Calculated properties

Calculations on aqueous [Hf(C7H3NO4)(OH)2(H2O)2] (pentagonal bipyramidal, singlet, ligand bound by 2 carboxyl O and 1 ring N; ligand, in any protonation state: dipicolinate) with B3LYP-D4/C-PCM with no outer waters yield an O–H bond length of the H with the most positive partial charge of 0.971 angstrom, a zero-point vibrational energy (ZPVE) of 443.7 kJ/mol and a CN of Hf of 7.
With DD-r²SCAN, we obtain for Tc on Zr's site in monoclinic ZrO2 (P21/c) (net spin 1 μB at charge -4 and 0 μB at charge -5) (remark: one charge is never the lowest (negative U)) a mass-weighted displacement ΔQ between charge states -4 and -5 of 1.98 amu^½ Å and a largest atomic displacement between the -4 and -5 charge states of 0.14 angstrom.
Calculations on the nearest metal to an H on metal at an O vacancy holding one H (charge -1; with two electrons trapped on metals) in amorphous In2O3 with LAK on r²SCAN geometries (remark: such values missed their lab check, which had only other elements; a learned potential made the glass; most sites may ionize in a larger cell; some sites aren't minima in HSE06; some sites include a lasting rearrangement of the glass; most sites are probably less stable than at charge +1) yield an absolute value of C_Q(¹¹⁵In), averaged over 9 In-occupied sites of 284 MHz, a smallest absolute ¹¹⁵In quadrupole coupling constant C_Q among 9 sites where the atom is In of 139 MHz, a ¹¹⁵In nuclear quadrupole coupling constant C_Q (absolute value, maximum over 9 indium sites) of 437 MHz, a SD (1σ) of abs(C_Q) for ¹¹⁵In over 9 In sites of 98 MHz, a ¹¹⁵In NQCC magnitude abs(C_Q), averaged over the 4 sites where it is bonded to 4 O and 1 H of 306 MHz and a ¹¹⁵In NQCC magnitude abs(C_Q), averaged over the 4 sites where it is bonded to 5 O and 1 H of 281 MHz.
With r²SCAN+rVV10//rev-vdW-DF2, we obtain for the reaction Ru(dmpd)2* → Ru(CH3C(CH)CHC(CH2)CH3)(dmpd)* + H* on Ru(0001) precovered with 7.5 NH per nm² (1.59 nm² cell, dmpd: 2,4-dimethylpentadienyl) (remark: the same calculation in rev-vdW-DF2 missed its lab check on clean surfaces' barriers; the layer has a lower arrangement that the search missed; it binds differently on the clean surface) a transition-state energy relative to that on the clean surface, both referenced to the gas phase of 1.47 eV.
With HSE06 on r²SCAN geometries, we obtain for an O atom (bonded to 3 In and 1 Ga; 2.82 Å from the defect) at an O vacancy holding two H (charge +2; as one H on metal and a hydroxyl; the missing O was bonded to 1 In and 2 Ga; nearest metals Ga at 1.8 Å, Ga at 2.0 Å, In at 2.6 Å, In at 3.3 Å and In at 3.3 Å) in amorphous oxide of In and Ga in the atomic ratio 2:1 (remark: such values missed their lab check; a learned potential made the glass; includes a lasting rearrangement of the glass) a C_Q(¹⁷O) of -1.59 MHz.
Calculations on a Be atom occupying a Ti lattice site (Be_Ti) in titanium(III) nitride (TiN) with DFT (r2SCAN) (remark: not checked against measurements) yield a defect relaxation volume of -2.7 Å3, a slope of the defect formation energy versus biaxial strain in the (001) plane (tensile positive) of 77 meV/% and a ∂E_form/∂ε for [100] uniaxial loading with free lateral relaxation, tensile strain positive of 32 meV/%.
Calculations on Al(Me-amd)(CH3) adsorbed on Al/Cu-terminated θ-CuAl2(101) (Me-amd: N,N'-dimethylacetamidinate) with rev-vdW-DF2 yield a nearest surface Cu distance from adsorbate Al of 2.37 angstrom, a shortest bond from adsorbate Al to surface Al of 2.91 angstrom, a nearest surface Al distance from adsorbate N of 2.07 angstrom, a longest Al-C bond length in the adsorbate of 2.46 angstrom, a longest Al-N bond length in the adsorbate of 2.07 angstrom and a longest C-N bond length in the adsorbate of 1.48 angstrom.
Calculations on the V_N + 2F defect close to the Al2O3/GaN(0001) interface (Al2O3/GaN interface 1, gallium-polar (0001) orientation of the GaN, 1.5 Å into the GaN) with HISS (remark: one site in one model; the defect moves or rebonds away from this site; includes a wider rearrangement of the stack; a lower state of another sort isn't counted; not checked against measurements) yield an energy gained on binding 2 isolated fluorine atoms, Fermi level at the VBM of GaN of 4.79 eV.
With DFT (r2SCAN), we obtain for the Li-H pair (Li_Zn–H_i) in zinc monoselenide (ZnSe) (charge 0, C3v symmetry, atom: the defect's H, with 1 Se as neighbours) (remark: the cell may be too small) a largest principal self-force constant with all other atoms frozen of 20.9 eV/Å², a second-largest eigenvalue of the single-atom Hessian (all other atoms frozen) of 0.58 eV/Å², an on-site IFC (softest axis, other atoms fixed) of 0.58 eV/Å² and a harmonic zero-point energy difference (H minus D) of 57 meV.
With hybrid DFT (HSE06), we obtain for N on B's site next to interstitial H in h-BN (P63/mmc) (at the measured lattice, charge 0, spin 1/2, about Cs symmetry, nucleus: H with 1 N at 1.00 Å, part of the defect, 1.99 Å from the atom with the most spin) an A_iso(¹H) of 5.93 MHz, a T(¹H) (A∥ = A_iso + 2T) of 6.68 MHz, a site spin magnetisation (Voronoi-cell integration) of 0.012 electrons and a s-orbital spin population in the atom's PAW sphere of 0.001 electrons.
With DFT (PBEsol), we obtain for W diffusion along the Σ9 (221)[1-10] symmetric tilt grain boundary in fcc Rh (remark: the same calculation in r2SCAN missed its lab check) a relative energy of substitutional W, referenced to the most stable W state there of 0.00 eV, a relative stability of the W_Rh–V_Rh pair (energy above the most stable W state there) of 1.60 eV and an excess energy of interstitial or interstitialcy W over the most favorable W state there of 2.27 eV.
Calculations on Cd on Si's site in NiSi2 (Fm-3m) (rich limits set by the pure elements or spontaneous vacancies, ignoring other compounds) with DFT (r2SCAN) (remark: not checked against measurements) yield a defect formation energy of dissolved Cd, Ni-rich chemical potentials, bulk Cd reference of 0.43 eV and a defect formation energy of dissolved Cd, Si-rich chemical potentials, bulk Cd reference of 0.60 eV.
Calculations on an O atom (bonded to 1 Ga and 2 Zn; 3.53 Å from the defect) at an O vacancy holding two H (charge +2; as one H on metal and a hydroxyl; the missing O was bonded to 2 Ga and 2 Zn; nearest metals Ga at 1.7 Å, Ga at 2.3 Å, Zn at 2.4 Å, Zn at 2.5 Å and Ga at 3.5 Å) in amorphous oxide of Ga and Zn in the atomic ratio 2:1 with HSE06 on r²SCAN geometries (remark: such values missed their lab check; a learned potential made the glass) yield a C_Q(¹⁷O) of 4.51 MHz.
With DFT (r2SCAN), we obtain for interfacial Os in the Cu(111)/Si3N4(0001) coincidence interface (beta polymorph of Si3N4) (most stable site, solute coverage 1 atom per 0.50 nm², 9:1 coincidence cell, 0° rotation, Si3N4 strained -0.3% and -0.3%) (remark: an idealized interface, with no sites tried inside the Si3N4) a r_min(Os–N) measured from the solute of 2.04 angstrom, a r_min(Os–Si) measured from the solute of 2.45 angstrom, a r_min(Os–Cu) measured from the solute of 2.46 angstrom, a Bader charge of the Os solute of -0.29 e, a Hirshfeld spin moment of the Os solute of 0.00 μB and a V_Voronoi of the Os solute of 12.5 Å3.
Calculations on Cu_Ga defect near the interface between amorphous Al2O3 and the amorphous InGa3Zn2O8 beneath it (0.4 Å into the amorphous InGa3Zn2O8 from interface 1, at a site bonded to 4 O, Fermi level at the VBM of amorphous InGa3Zn2O8, against fcc Cu and α-Ga) with DFT (r2SCAN) (remark: one site in one model; includes a wider rearrangement of the stack; not checked against measurements) yield a formation energy of the +1 charge state of 5.16 eV.
Calculations on an N atom (in C12H29N3Ta; bonded to 2 C and Ta; one of 2 alike) of the adsorbed product of the step O-H* + Ta(NtBu)(NEt2)3 → O-Ta(NtBu)(NEt2)2* + HNEt2 on hydroxyl-terminated α-Al2O3(0001) at a bridging OH coverage of 15.3 nm⁻² (adsorption density 0.73 nm⁻²) with HSE06 ΔSCF on r²SCAN+rVV10 geometries (remark: not checked against measurements; the product may have lower forms) yield a ΔBE N 1s (ref. N bonded to 2 C and Ta in gaseous Ta(NtBu)(NEt2)3) of -1.43 eV.
With ωB97M-V/SMD//B3LYP-D4, we obtain for the aqueous cleavage of the Si-O bond of Si(OH)2-O in the ring Si(OH)2O(SiH2O)3 (a cluster model of SiO2) by HF with H3PO4 (associative reaction path, 1 M etchant as a preformed complex, 3 added explicit waters) (remark: this method missed its lab check; the change with temperature is unreliable) a largest free energy barrier at 80 °C measured from the reactants or any preceding minimum of 69.0 kJ/mol, a log10 of the Eyring rate constant per bond (s⁻¹) at 80 °C and 1 M preassociated etchant of 2.7, a largest free energy barrier at 160 °C measured from the reactants or any preceding minimum of 87.5 kJ/mol and a log10 of the Eyring rate constant per bond (s⁻¹) at 160 °C and 1 M preassociated etchant of 2.4.
Calculations on the aqueous cleavage of the Hf-O bond of Hf(OH)3-OY(OH)2(H2O) (a cluster model of doped or mixed HfO2) by F⁻ (microsolvated by 3 extra waters, 1 mol/L etchant, metal binds the entering ligand first) with r²SCAN-D4/SMD//B3LYP-D4 (remark: this method missed its lab check; the metal has fewer neighbors than in many solids, so may react far more easily than its film; the metal may hold too few waters; ωB97M-V's barriers on metals are below measured ones; forms with a further bridge, which can be much lower, were left out) yield a largest free energy barrier at 25 °C measured from the reactants or any preceding minimum of 46.1 kJ/mol and a log10(k_Eyring/s⁻¹) per bond at 25 °C with 1 mol/L etchant of 4.7.
Calculations on the gas-phase abstraction by NH2 from Ni(acetylacetonate)2, giving Ni(CH3C(O)CHC(CH2)O)(acetylacetonate) + NH3 (acac: acetylacetonate) with r²SCAN-D4//ωB97X-D3(BJ) (remark: the same calculation in ωB97M-V missed its lab check on activation energies; a ground state's spin is unsure) yield a H(TS) − H(separated reactants) at 298 K on the quartet path of 0.5 kJ/mol.
With DD-PBE0 on HSE06 geometries, we obtain for an Ir atom occupying a Ga lattice site (Ir_Ga) in gallium mononitride (GaN) (charge +1, spin 1/2, about Cs symmetry, nucleus: Ga with 4 N at 1.93 to 1.99 Å, 3.19 Å from the atom with the most spin, mean of 2 alike) a CQ(⁶⁹Ga) of 13.8 MHz and a site spin magnetisation (Voronoi-cell integration) of 0.000 electrons.
Calculations on α-molybdenum monoboride ((110) surface orientation, in-plane transport direction orthogonal to [1-10], no grain boundaries, purely diffuse surface scattering) with r²SCAN + a Boltzmann size-effect model (remark: not checked against measurements; its bulk resistivity comes from a calculation that missed its lab check) yield an electrical resistivity at T = 295 K for a square cross-section interconnect line with 5 nm width of 46.8 μΩ-cm, an electrical resistivity at T = 295 K for a square cross-section interconnect line with 10 nm width of 31.0 μΩ-cm and an electrical resistivity at T = 295 K for a square cross-section interconnect line with 20 nm width of 23.3 μΩ-cm.
With RPBE+D4, we obtain for interfacial Ta in the Rh(111)/two-layer graphene coincidence supercell (one solute atom in 0.81 nm², cells matched 13:16 at the surfaces, in-plane twist 13.9°, graphene strains -1.6% and -1.6%) (remark: not checked against measurements; an idealized interface, with no sites tried inside the graphene; its dispersion energy is unsure; its electronic state is unsure) a lowest segregation energy, referenced to a substitutional site in bulk Rh (negative values favour segregation) of -0.54 eV.
With r²SCAN+rVV10, we obtain for the reaction Mg-O + HCl → Mg-Cl + H-O of one molecule with one Mg-O bond in amorphous MgSiO3 (at one 1.88 Å bond picked for a low product, with the attacked Mg bonded to 4 O, and the leaving O to 1 Si and 2 Mg at angles of 118° and 119° to the bond) (remark: this method missed its lab check on reaction energies; a learned potential made the glass; other bonds change too; the search is unsure in glasses with a metal; the molecule splits at another bond first; the attacked bond doesn't fully break) a Gibbs free energy of reaction at 25 °C with each gas at 1 bar of -1.18 eV, a Gibbs free energy of reaction at 400 °C with each gas at 1 bar of -0.62 eV and a Gibbs free energy of reaction at 900 °C with each gas at 1 bar of 0.10 eV.
With r²SCAN+rVV10//rev-vdW-DF2, we obtain for IrO(hfac)* → IrO* + hfac* on the Ir(100) surface (hfac: hexafluoroacetylacetonate) (remark: this method puts whole depositions too far uphill) a reaction energy E_rxn, non-interacting separate adsorbates of -1.10 eV.
With B3LYP-D4/C-PCM, we obtain for the intermediate in the aqueous cleavage of the Si-Si bond of SiH-Si at a corner of a ten-atom cage cut from silicon and capped with H, as on a (111) face (a cluster model of silicon) by water (helped by NH3) (3 further explicit waters, etchant at 1 mol/L, direct path with no adduct; at this point: with the bond broken and a new group on the center) a Si–Si(leaving group) distance of 2.932 angstrom, a new Si–O bond length of 1.744 angstrom and an angle subtended at the central atom by the added group and the leaving group of 174 deg.
Calculations on a Li atom occupying a Zn lattice site (Li_Zn) in IGZO (ZnInGaO4) (R3m) (ordered host, 1×10²⁰ defects per cm³ in charge state -1, excluding free-carrier scattering) with r²SCAN + T-matrix and Boltzmann transport (remark: this method missed its lab check on dopants that give free carriers; the real, disordered material conducts heat much less well) yield an average phonon-defect scattering rate at 1.5 THz due to the mass difference only of 0.37 ns⁻¹ and an average phonon-defect scattering rate at 3 THz due to the mass difference only of 10 ns⁻¹.
Calculations on a regular Ge-Ge bond with added H and OH near the interface of GeO2 on Ge(001) (d_int = 1.1 Å (in Ge, from interface #1)) with DFT (r2SCAN) (remark: one site in one model; this method missed its lab check) yield an O–H interatomic distance, q = 0 of 0.979 angstrom, a harmonic-approximation O-H stretch wavenumber ν̃ at q = 0 of 3433 1/cm, an anharmonically corrected O-H stretching frequency, q = 0 of 3178 1/cm, a harmonic vibrational frequency of the O-D stretch, charge 0 of 2499 1/cm and an anharmonic O–D stretching-mode wavenumber (q = 0) of 2364 1/cm.
Calculations on Al(EtCp)Cl adsorbed on Al-terminated NiAl(100) with optB88-vdW//rev-vdW-DF2 (remark: the same calculation in rev-vdW-DF2 missed its lab check; an adsorbate's ring lies on the surface, and has nearly left its metal; some starts fell apart, so it may be short-lived) yield a formation energy referenced to solid Al and gas-phase CH4, HCl and H2 of 3.02 eV.
With PBE0-D3(BJ)/SMD//B3LYP-D4, we obtain for the aqueous oxidation of the Ge-Ge bond of Ge(OH)2-Ge on an edge of a ten-atom cage cut from germanium and capped with H, as on a (100) face (a cluster model of germanium) by H2O2 (3 further explicit waters, etchant at 1 mol/L, one-step oxidation) (remark: this method missed its lab check; ωB97M-V's barriers for Ge and SiGe are far above those from measured etch rates) a largest free energy barrier at 25 °C measured from the reactants or any preceding minimum of 117.3 kJ/mol and a log10(k_Eyring/s⁻¹) per bond at 25 °C with 1 mol/L etchant of -7.7.
With DFT (r2SCAN), we obtain for the recoil ejection of AlF from the surface of initially bare Al(111), then modified (added F: 3.6 per nm²) (kick along the outward normal to the group AlF as a whole, which has 3 Al-Al and 2 Al-F bonds to the surface and whose Al lies 1.57 Å below the highest atom, 0.83 nm² cell at 0 K) a mean length of its Al–Al bonds with the surface prior to the kick of 2.85 angstrom, a mean Al-F bond length between it and the substrate before the kick of 1.79 angstrom, an Al-F bond length within the group before the kick of 1.65 angstrom, a net Bader charge on the group before the kick of 0.63 e, a Bader partial charge on the recoil aluminum atom before it is kicked of 1.48 e and a pre-recoil average Bader net charge of the aluminum atoms bonded to it of 0.43 e.
Calculations on an In atom (bonded to 6 O; 2.31 Å from the defect) at an O vacancy with one H 3.7 Å away (charge +1; as H on metal; the missing O was bonded to 3 In and 2 Zn; the metals nearest to the vacant site are Zn at 2.2 Å, In at 2.2 Å, In at 2.3 Å, In at 2.5 Å and Zn at 2.5 Å) in amorphous multicomponent oxide with In, Ga and Zn cations in a mole ratio of 2:1:3 with HSE06 on r²SCAN geometries (remark: such values missed their lab check, which had only other elements; a learned potential made the glass) yield a nuclear quadrupole interaction constant C_Q(¹¹⁵In) of -137 MHz.
With ωB97M-V//ωB97X-D3(BJ), we obtain for the gas-phase ligand exchange Rh(EtCp)(CO)2 + Al(CH3)3 → Rh(CH3)(CO)2 + Al(EtCp)(CH3)2 (remark: not checked against measurements; one step's saddle wasn't found in DFT) an enthalpy change at 298 K from the separated reactants to the singlet activated complex of step 1 of 2 of 83.7 kJ/mol.